Computed values

1. MoZnTeO6 in P21212, No. 18, conduction-band electrons: r2SCAN + SOC highest power factor normalised by the relaxation time at 300 K 14 ×10¹⁰ W/(m K² s), highest power factor normalised by the relaxation time at 600 K 34 ×10¹⁰ W/(m K² s), highest power factor normalised by the relaxation time at 900 K 44 ×10¹⁰ W/(m K² s)
2. BaCaSi in Pnma, holes: HSE06 + SOC highest power factor normalised by the relaxation time at 300 K 10 ×10¹⁰ W/(m K² s), highest power factor normalised by the relaxation time at 600 K 23 ×10¹⁰ W/(m K² s), highest power factor normalised by the relaxation time at 900 K 34 ×10¹⁰ W/(m K² s)
3. SnCaF6 in R-3, No. 148, conduction-band electrons: r2SCAN + SOC highest power factor normalised by the relaxation time at 300 K 3.5 ×10¹⁰ W/(m K² s), highest power factor normalised by the relaxation time at 600 K 9.5 ×10¹⁰ W/(m K² s), highest power factor normalised by the relaxation time at 900 K 16 ×10¹⁰ W/(m K² s)
4. orthorhombic Nb2BaO6 in C2221, No. 20, conduction-band electrons: r2SCAN + SOC highest power factor normalised by the relaxation time at 300 K 24 ×10¹⁰ W/(m K² s), highest power factor normalised by the relaxation time at 600 K 35 ×10¹⁰ W/(m K² s), highest power factor normalised by the relaxation time at 900 K 42 ×10¹⁰ W/(m K² s)
5. CdGaSbS in R3m, electrons: r2SCAN + SOC (remark: The undoped crystal's own electrons and holes change the coefficient by 10 μV/K or more up to 10¹⁸ per cm³ at 600 K and up to 10¹⁸ at 900 K, and the second set's often at heavier doping and lower temperature too. Those values hang on the gap, and on giving electrons and holes the same relaxation time. r2SCAN usually makes a gap too narrow. HSE06 gives these bands a gap of 0.68 eV) (S²σ/τ)_max at T = 900 K subject to abs(S) ≥ 100 μV/K 7.6 ×10¹⁰ W/(m K² s)
6. Hg3MgTe4 in P-43m, No. 215, conduction-band electrons: r2SCAN + SOC (remark: The undoped crystal's own electrons and holes change the coefficient by 10 μV/K or more up to 10¹⁸ per cm³ at 600 K and up to 10¹⁸ at 900 K, and the second set's often at heavier doping and lower temperature too. Those values hang on the gap, and on giving electrons and holes the same relaxation time. r2SCAN usually makes a gap too narrow. HSE06 gives these bands a gap of 0.48 eV) highest power factor normalised by the relaxation time at 300 K 0.56 ×10¹⁰ W/(m K² s), highest power factor normalised by the relaxation time at 600 K 1.9 ×10¹⁰ W/(m K² s), highest power factor normalised by the relaxation time at 900 K 4.7 ×10¹⁰ W/(m K² s)
7. AgAuF6 in R-3, electrons: r2SCAN + SOC (remark: The undoped crystal's own electrons and holes change the coefficient by 10 μV/K or more up to 10¹⁸ per cm³ at 600 K and up to 10¹⁹ at 900 K, and the second set's often at heavier doping and lower temperature too. Those values, of which some even have their sign reversed, hang on the gap, and on giving electrons and holes the same relaxation time. r2SCAN usually makes a gap too narrow. HSE06 gives these bands a gap of 1.39 eV) highest power factor normalised by the relaxation time at 300 K 26 ×10¹⁰ W/(m K² s), highest power factor normalised by the relaxation time at 600 K 65 ×10¹⁰ W/(m K² s), highest power factor normalised by the relaxation time at 900 K 89 ×10¹⁰ W/(m K² s)
8. AsPO5 in P212121, No. 19, conduction-band electrons: HSE06 + SOC highest power factor normalised by the relaxation time at 300 K 2.9 ×10¹⁰ W/(m K² s), highest power factor normalised by the relaxation time at 600 K 8.0 ×10¹⁰ W/(m K² s), highest power factor normalised by the relaxation time at 900 K 14 ×10¹⁰ W/(m K² s)